formula & system & method & remark & result \\
\hline
Ag at the Σ13 (510)[001] symmetric tilt grain boundary in fcc Cu & solute coverage of one atom per 0.98 nm² & RPBE & the same calculation in r2SCAN missed its lab check & segregation energy at the preferred site with respect to the substitutional position in bulk Cu (negative = exothermic) -0.75 eV \\
V at the Cu/β-Si3N4 coincidence phase boundary, (111) plane of Cu against (0001) plane of β-Si3N4 & most stable interstitial configuration, interfacial area of 0.50 nm² per solute, 9:1 surface-cell matching, rotated 0°, strains of -0.3% and -0.3% applied to Si3N4 & DFT-r2SCAN & not checked against measurements; an idealized interface, with no sites tried inside the Si3N4 & solute binding energy relative to a substitutional site in bulk Cu, negative if bound -0.47 eV \\
Cl at the Cu(111)/Al-terminated wurtzite AlN(0001) coincidence interface & solute on the most open Cu site, one per 0.72 nm², 13:9 cell match, 13.9° rotation, AlN strain -2.2% and -2.2% & DFT-r2SCAN & not checked against measurements; an idealized interface, with no sites tried inside the AlN; the solute relaxes over 1 Å off that site & solute binding energy relative to a substitutional site in bulk Cu, negative if bound -1.35 eV \\
interfacial Zr in the Cu(111)/N-TiN(111) coincidence interface (N-terminated TiN) & one impurity atom per 0.66 nm², near-coincidence match of 4:3 surface cells, in-plane rotation 30°, misfit accommodated by straining TiN -2.4% and -2.4% & DFT-PBEsol & not checked against measurements; an idealized interface, with no sites tried inside the TiN; the two sides sheared, so it depends on the coverage & segregation energy at the preferred site with respect to the substitutional position in bulk Cu (negative = exothermic) -2.76 eV \\
Ni at the Cu/TaN coincidence phase boundary, (111) plane of Cu against the N-terminated (0001) plane of WC-type TaN & solute on the most open Cu site, one per 0.66 nm², 4:3 cell match, 30° rotation, TaN strain -0.6% and -0.6% & DFT-r2SCAN & not checked against measurements; an idealized interface, with no sites tried inside the TaN & solute binding energy relative to a substitutional site in bulk Cu, negative if bound 0.02 eV \\
S-segregated Cu(111)/Ru(0001) coincidence interface & 1 solute per 0.72 nm², 13:12 surface unit cell match, twist angle 16.1°, Ru strain -2.7% and -2.7% & DFT-r2SCAN & not checked against measurements; an idealized interface, with no sites tried inside the Ru & segregation energy at the preferred site with respect to the substitutional position in bulk Cu (negative = exothermic) -0.60 eV \\
F at the Cu(111)/bcc Ta(110) coincidence interface & interface of 14:10 surface cells, lattices rotated 10.2° relative to each other, Ta strain components 3.1% and -2.7%, one Cu atom per 0.78 nm² replaced by the solute at 1.4 Å from the interface & DFT-r2SCAN & not checked against measurements; an idealized interface, with no sites tried inside the Ta & solute binding energy relative to a substitutional site in bulk Cu, negative if bound -1.11 eV \\
Co-segregated Cu(111)/3C-SiC(-1-1-1) coincidence interface, C-terminated & solute on the most compressed Cu site, one per 0.72 nm², 13:9 cell match, 13.9° rotation, SiC strain -1.4% and -1.4% & DFT-r2SCAN & not checked against measurements; an idealized interface, with no sites tried inside the SiC & solute binding energy relative to a substitutional site in bulk Cu, negative if bound -0.10 eV \\